First-principles data

We ran HSE06 + transition-state theory with r²SCAN prefactors on oxygen vacancy (V_O) in amorphous indium zinc oxide with In:Zn = 1:2 (156-atom cell, configuration 5) (remark: a learned potential made the glass; not checked against measurements; corrected for the glass's own relaxation) and found that its defect diffusivity at 100 °C in charge state +2, as log10(D in cm²/s) is -19.9, its defect diffusivity at 200 °C in charge state +2, as log10(D in cm²/s) is -15.7, its defect diffusivity at 300 °C in charge state +2, as log10(D in cm²/s) is -12.9 and its defect diffusivity at 400 °C in charge state +2, as log10(D in cm²/s) is -11.0.

When the reaction Al* + 3 F* + CO(g) → Al vacancy + AlF3(CO)(g) at a top Al atom (originally bonded to 6 F) on (011̄2) surface of α-AlF₃ at its hexacoordinate site (1.92 nm² supercell) is calculated with HSE06-D3(BJ)//r²SCAN+rVV10 (remark: not checked against measurements), the overall energy of reaction per atom etched is 4.61 eV.

When SiH4 adsorbed on Si-terminated Mo3Si(110) precovered with 17.7 Si per nm² (1.35 nm² cell) is calculated with RPBE//rev-vdW-DF2 (remark: the same calculation in rev-vdW-DF2 missed its lab check on clean surfaces; the search may have missed a lower arrangement of the layer), the adsorption energy E_ads (negative = bound) is 0.17 eV.

When CH₃NC(CH₂)NCH₂ adsorbed on Al/Cu-terminated η2-CuAl(001) (axes b < c < a) is calculated with rev-vdW-DF2, the net charge of the adsorbed species by Bader analysis is -2.01 e, the change in work function due to adsorption of one adsorbate per 1.23 nm² is -0.02 eV and the ω_max of the adsorbate (harmonic) is 3110 1/cm.

When RhCl₃ + BBr₃ → RhBrCl₂ + BBr₂Cl (gas-phase ligand exchange) is calculated with CCSD(T)//ωB97X-D3(BJ) (remark: not checked against measurements; a ground state's spin is unsure), the ΔrH(298 K) is -36.8 kJ mol⁻¹.

We ran RPBE//rev-vdW-DF2 on the reaction AlCl3* → AlCl2* + Cl* on Al/Sc-terminated Al3Sc(111) precovered with 4.3 N(CH3)2 per nm² (1.16 nm² cell) (remark: the saddle has no imaginary mode on a rigid slab; the surface itself rearranges; it binds differently on the clean surface) and found that its ΔETS relative to the clean surface (gas-phase reference for both) is 1.67 eV.

When CH₂CHCH adsorbed on the Al-terminated NiAl(100) surface is calculated with rev-vdW-DF2 (remark: this method missed its lab check), the ΔEf [CH₄(g)/H₂(g) reference] is 1.83 eV.

We ran ωB97M-V//ωB97X-D3(BJ) on the gas-phase ligand exchange PtF6 + SiH(CH3)3 → PtHF5 + SiF(CH3)3 (remark: not checked against measurements; a species has a lower, rearranged form; strong spin-orbit coupling is left out) and found that its ΔrH(298 K) is -266.2 kJ mol⁻¹, its reaction Gibbs energy ΔrG at 100 °C and 1 bar is -281.5 kJ mol⁻¹, its reaction Gibbs energy ΔrG at 200 °C and 1 bar is -285.4 kJ mol⁻¹, its reaction Gibbs energy ΔrG at 300 °C and 1 bar is -289.4 kJ mol⁻¹ and its reaction Gibbs energy ΔrG at 400 °C and 1 bar is -293.3 kJ mol⁻¹.